First-principles data

PET-OMat-S (machine-learned potential) run on CuAu-ordered Ga0.5Al0.5N finished: energy relative to the Pmn21 structure = 9.73 meV/atom
r²SCAN run on AgGaS2 (AGS) (P-4m2) finished: energy relative to the Pmn21 structure = -76.98 meV/atom
LDA run on HGaO2 (Pnnm) (remark: doubtful: it includes the strain energy of another functional's geometry) finished: energy relative to the Pmn21 structure = -10.72 meV/atom
r²SCAN run on Ga2NAs (P-4m2) finished: energy relative to the Pmn21 structure = 106.2 meV/atom
GGA-PBEsol run on ordered Mg0.5Zn0.5O (R-3m) (remark: doubtful: it includes the strain energy of another functional's geometry) finished: energy relative to the Pmn21 structure = -0.080 meV/atom
r²SCAN run on MnCdTe2 (R3m) (remark: not the ground state; doubtful: it includes the strain energy of another functional's geometry) finished: energy relative to the Pmn21 structure = -0.57 meV/atom
SevenNet-l3i5 (machine-learned potential) run on HInO2 (Pnnm) finished: energy relative to the Pmn21 structure = 12.22 meV/atom
SevenNet-0 (machine-learned potential) run on VTiO4 (I-4m2), initial space group Imm2 finished: energy relative to the Pmn21 structure = -12.08 meV/atom
WC run on kesterite-type copper zinc tin sulfide (remark: doubtful: it includes the strain energy of another functional's geometry) finished: energy relative to the Pmn21 structure = -8.93 meV/atom
GGA-PBE run on ordered In0.5Al0.5N (P3m1) (remark: doubtful: it includes the strain energy of another functional's geometry) finished: energy relative to the Pmn21 structure = 49.72 meV/atom